Calculated properties

Q: What does DFT-r2SCAN give for Mg3Ir3Ga2B (P-62m)?
A: The resistivity–mean free path product along the worst axis is 40.6 ×10⁻¹⁶ Ω m².

Q: What does DFT-r2SCAN give for PdAuGa2 (P21/m)?
A: The resistivity–mean free path product along the worst axis is 13.1 ×10⁻¹⁶ Ω m².

Task: estimate the DFT-r2SCAN result for MnFe14Ir (Cmmm).
Answer: resistivity–mean free path product along the worst axis 13.0 ×10⁻¹⁶ Ω m² and spin polarization of the current 54 %

Task: estimate the DFT-r2SCAN result for SRO (SrRuO3) (C2221).
Answer: resistivity–mean free path product along the worst axis 72.6 ×10⁻¹⁶ Ω m²

Q: What does DFT-r2SCAN give for Nb3VC2P2 (P3m1)?
A: The resistivity–mean free path product along the worst axis is 14.4 ×10⁻¹⁶ Ω m².

Q: What does DFT-r2SCAN give for IrAgGa4 (Cmmm)?
A: The resistivity–mean free path product along the worst axis is 17.1 ×10⁻¹⁶ Ω m².

Task: estimate the DFT-r2SCAN result for SrNi4Si4 (P42/nmc).
Answer: resistivity–mean free path product along the worst axis 24.5 ×10⁻¹⁶ Ω m²

Q: What does DFT-r2SCAN give for Ta4Nb2Au3C3 (C2/c)?
A: The resistivity–mean free path product along the worst axis is 14.6 ×10⁻¹⁶ Ω m².

Task: estimate the DFT-r2SCAN result for MgCu8In3 (P3m1).
Answer: resistivity–mean free path product along the worst axis 25.2 ×10⁻¹⁶ Ω m²

Q: What does r2SCAN+rVV10 give for GaGeTe3 (Cmc21)?
A: The resistivity–mean free path product along the worst axis is 62.0 ×10⁻¹⁶ Ω m².

Task: estimate the DFT-r2SCAN result for ZrNi9In2 (R-3m).
Answer: resistivity–mean free path product along the worst axis 14.8 ×10⁻¹⁶ Ω m² and spin polarization of the current 6 %

Task: estimate the DFT-r2SCAN result for Sr3Zn8Ga3 (C2/m).
Answer: resistivity–mean free path product along the worst axis 27.2 ×10⁻¹⁶ Ω m²

Q: What does DFT-r2SCAN give for Ni4CuSb (C2/m)?
A: The resistivity–mean free path product along the worst axis is 12.4 ×10⁻¹⁶ Ω m².

Task: estimate the DFT-r2SCAN result for Sr2Pd4Sn3Bi (P-4m2).
Answer: resistivity–mean free path product along the worst axis 45.6 ×10⁻¹⁶ Ω m²

Q: What does DFT-r2SCAN give for CaPdAl4 (Cmcm)?
A: The resistivity–mean free path product along the worst axis is 24.5 ×10⁻¹⁶ Ω m².

Q: What does r2SCAN+rVV10 give for CdI2-type palladium ditelluride?
A: The resistivity–mean free path product along the worst axis is 15.2 ×10⁻¹⁶ Ω m².

Q: What does DFT-r2SCAN give for AgIn12Bi3 (P4/mmm)?
A: The resistivity–mean free path product along the worst axis is 25.8 ×10⁻¹⁶ Ω m².

Task: estimate the DFT-r2SCAN result for Sc3IrO (Cmcm).
Answer: resistivity–mean free path product along the worst axis 37.3 ×10⁻¹⁶ Ω m²

Q: What does DFT-r2SCAN give for SrRhPdGe2 (P4/nmm)?
A: The resistivity–mean free path product along the worst axis is 34.8 ×10⁻¹⁶ Ω m².

Q: What does DFT-r2SCAN give for Ca3Au9In2 (Immm)?
A: The resistivity–mean free path product along the worst axis is 22.7 ×10⁻¹⁶ Ω m².

Task: estimate the DFT-r2SCAN result for Sc6GeAs3P2 (C2/m).
Answer: resistivity–mean free path product along the worst axis 47.2 ×10⁻¹⁶ Ω m²

Task: estimate the DFT-r2SCAN result for VMnP2 (Pmc21).
Answer: resistivity–mean free path product along the worst axis 54.8 ×10⁻¹⁶ Ω m²

Task: estimate the DFT-r2SCAN result for FeNi2Au (Pmmm).
Answer: resistivity–mean free path product along the worst axis 14.4 ×10⁻¹⁶ Ω m² and spin polarization of the current 66 %

Task: estimate the DFT-r2SCAN result for AgGe2As3 (Cc).
Answer: resistivity–mean free path product along the worst axis 329 ×10⁻¹⁶ Ω m²